Calculated properties

PBE0@PBE gives Zn2STe (P3m1) (at 0.5 GPa) a calculated bandgap of 1.85 eV. As measured, ZnS0.5Te0.5 (alloy) at ambient pressure has a band gap of 2.36 eV.
HSE06@PBE gives cubic KTaO3 (Pm-3m, no. 221) (-2.4% (001) biaxial strain) a calculated bandgap of 3.98 eV. In experiments on KTaO3 (Pm-3m), the band gap is 3.6 eV (n-type).
PBEsol gives tetragonal Al2NP (P-4m2, no. 115) a calculated bandgap of 0.00 eV.
GLLB-SC predicts that trigonal MgCdS2 (P3m1, no. 156) (uniaxially strained by +1.5% along [0001]) has a calculated bandgap of 3.64 eV.
GW (G0W0 from PBE) gives trigonal GaBNP (P3m1, no. 156) (+3.6% (0001) biaxial strain) a calculated bandgap of 1.27 eV.
GW (G0W0 from PBE) predicts that cubic CdS (F-43m, no. 216) (under an applied pressure of 8 GPa) has a calculated bandgap of 2.20 eV. Measurements on CdS (sphalerite, F-43m) at ambient pressure find a band gap of 2.42 eV (298 K).
GW (G0W0 from LDA) predicts that cubic InCl (Fm-3m, no. 225) has a calculated bandgap of 2.60 eV.
RPBE+D3(BJ) gives wurtzite AlN (P63mc) (+2% biaxial strain in the (0001) plane) a calculated bandgap of 4.07 eV. Experiment gives unstrained AlN (hexagonal, P63mc) a band gap of 6.3 eV.
WC predicts that trigonal TiHfCN (P3m1, no. 156) has a calculated bandgap of 0.00 eV.
HSE06@PBE predicts that trigonal HgCd2S3 (P3m1, no. 156) (keeping the HgZn2S3 lattice) has a calculated bandgap of 1.65 eV.
GW (G0W0 from PBEsol) predicts that tetragonal GaAl2P3 (I-4m2, no. 119) has a calculated bandgap of 2.22 eV.
HSE06@PBE predicts that cubic CdTe (+1.2% (001) biaxial strain) has a calculated bandgap of 1.36 eV. As measured, unstrained CdTe (F-43m) has a band gap of 1.45 eV (bulk).